Calculated properties

DFT (PBEsol) gives a neutral La vacancy in a sheet of LaTe3 (32-atom cell) a density of states within about 0.4 eV of the Fermi energy of 0.794 states/eV per atom. DFT (PBEsol) predicts that a neutral vanadium monovacancy in cubic Cr2VO4 (space group Fd-3m) (supercell size: 28 atoms) has a density of states within about 0.4 eV of the Fermi energy of 0.306 states/eV per atom, a spin polarization near the Fermi level of 58.69 %, a net magnetic moment of the simulation cell (spin only) of 30.53 Bohr magnetons and a largest single-site spin moment (m_max) of 2.909 Bohr magnetons. DFT (PBE) gives kesterite-type Cu2NiSnSe4 a density of states within about 0.4 eV of the Fermi energy of 0.599 states/eV per atom. DFT (PBEsol) gives a neutral Re vacancy in Re3MoO12 (space group Im-3m) (32-atom cell) (remark: doubtful) a density of states within about 0.4 eV of the Fermi energy of 0.423 states/eV per atom. revTPSS gives trigonal NbMoCN (space group P3m1) a density of states within about 0.4 eV of the Fermi energy of 0.338 states/eV per atom. r2SCAN+D3(BJ)-ATM predicts that B2 ZrRu has a density of states within about 0.4 eV of the Fermi energy of 0.297 states/eV per atom. DFT (r2SCAN) predicts that S substituting for Se (next to 1 Hf and 2 Ta) in a sheet of HfTaPtSe6 (1 in 18) (remark: doubtful) has a density of states within about 0.4 eV of the Fermi energy of 0.345 states/eV per atom. rev-vdW-DF2 predicts that a neutral Se vacancy (next to 3 Mo) in TaMoSe4 (space group P-6m2) (24-atom cell) has a density of states within about 0.4 eV of the Fermi energy of 0.489 states/eV per atom.